Simulation summary

PET-OMat-S (machine-learned potential) run on gallium(III) antimonide-I, (110) face, film thickness 13.2 Å finished: surface energy per unit area = 0.44 J/m²
rVV10 run on In2GaAsSb2 (Imm2), (010) face, film thickness 20.2 Å (remark: doubtful: it includes the strain energy of another functional's geometry) finished: surface energy per unit area = 0.53 J/m²
MACE-MPA-0 (machine-learned potential) run on HfTiGeSi3 (C2) finished: lowest optical-branch frequency at the BZ center (negative for an imaginary mode) = 115.8 cm-1
PBEsol run on Cd2SeTe (R3m), point defect Se_Te (q = 0), 28-atom supercell, referenced to the pure elements finished: formation enthalpy = -0.42 eV
PBEsol run on 2H-aluminium nitride, point defect Pb_Al, 4.17% Pb-doped, under +1% (0001) epitaxial strain finished: unit-cell parameter a = 3.138 angstrom, unit cell dimension c = 5.046 angstrom, mean dopant-site bond length (CN = 4) = 2.243 angstrom, change in average atomic volume = 1.732 %
MACE-MPA-0 (machine-learned potential) run on GaB3Sb2P2 (Cmm2) (remark: doubtful: it relaxed to a cell whose proportions differ from the given one's by over 8%) finished: K0 = 103 GPa
HSE06@PBE run on GaAl2As3 (gallium aluminum arsenide) (Imm2), (100) face, film thickness 10.2 Å finished: ionization potential = 5.59 eV
PBEsol run on Hf3Ti2N5 (hafnium titanium nitride) (C2/m), point defect P_N (site 1 of 3), site fraction 1/15 finished: electronic density of states near the Fermi level (within about 0.4 eV) = 0.386 states/eV per atom
optB88-vdW run on Ba2SrTi3O9 (Pmm2), neutral O vacancy (site 5 of 6), 30-atom cell (remark: doubtful: the moment doesn't fit the electron count, so bands are partly filled on this k-mesh) finished: total magnetic moment per cell = 1.383 Bohr magnetons, max. atomic spin moment ms = 0.375 Bohr magnetons
r2SCAN run on Ni2B (dinickel boride) (I4/mcm), point defect C_B, site fraction 1/8 finished: substitution energy = 2.25 eV
PBE run on Pt2Ni3 (C2/m), (001) surface, 8.4 Å film finished: average distance from each atom to its closest neighbor = 2.519 angstrom, film thickness (nucleus to nucleus) = 7.219 angstrom, separation of the closest pair of atoms = 2.497 angstrom
PBE run on Au5CuSn6 (R-3), Zn substituting for Au (site 2 of 3), 20% Zn finished: unit-cell parameter a = 7.659 angstrom, unit cell dimension c = 16.24 angstrom, mean dopant-site bond length (CN = 8) = 2.848 angstrom, change in average atomic volume = -0.922 %
PBE run on MnP-type iridium monosilicide, (001) face, film thickness 9.4 Å (remark: doubtful: it includes the strain energy of another functional's geometry) finished: surface energy per unit area = 2.19 J/m²
PBEsol run on PtPdGeSi (Pmn21), (100) face, film thickness 7.2 Å finished: vacuum work function = 4.77 eV
SevenNet-0 (machine-learned potential) run on Co3Pd (Pm-3m) finished: polycrystalline transverse sound velocity = 2.403 km s⁻¹, elastic Debye temperature θD = 350.6 K
PBEsol run on Ru-Ir compound RuIr, (110) thin film, approx. thickness: 8 Å, orientation: {100} (parent cubic basis), substitution: Ni for outermost Ir finished: electronic density of states near the Fermi level (within about 0.2 eV) = 1.438 states/eV per atom